Calculated properties

| compound | space group | system | theory | VBM depth below vacuum [eV] |
|---|---|---|---|---|
| orthorhombic (NO)(BF4) | Pnma | (001) slab | r2SCAN+rVV10 | 9.63 |
| monoclinic Ga3BN4 | Cm | (010) slab | DFT-r2SCAN | 5.63 |
| Li2O | Pnma | (001) surface | DFT-r2SCAN | 3.96 |
| Na2MgSiS4 | I-42m | (110) surface | r2SCAN+rVV10 | 4.47 |
| CsSrAsSe4 | Pnma | (100) surface | r2SCAN+rVV10 | 4.02 |
| triclinic PbSiF6 | P-1 | (10-2) slab | r2SCAN+rVV10 | 9.39 |
| rhombohedral Tl2Se | R-3m | (0001) slab | r2SCAN+rVV10 | 3.76 |
| orthorhombic Cs4Zn2PbSn | Pmmn | (100) slab | DFT-r2SCAN | 1.52 |